Simulation summary

Calculations on a surface Ir atom (bonded to 9 Ir, and to N of the adsorbate; 1.1 Å below the adsorbate-free surface's top heavy atom) beside intact adsorbed HNMe2 on (2×2)-O_fcc/Ir(111) at θ_O = 0.25 (adsorbed at a surface density of 0.98 × 10¹⁴ per cm²) with r²SCAN on r²SCAN+rVV10 geometries yield a Q_Bader of Ir (ground state) of 0.12 e and an atoms-in-molecules (AIM) charge on Ir with the core vacancy present and its charge counted of -0.05 e.